Simulation summary

intermetallic Dy2FeCo2 (Immm, No. 71)
functional: r2SCAN
average volume per atom: 17.7 Å³/atom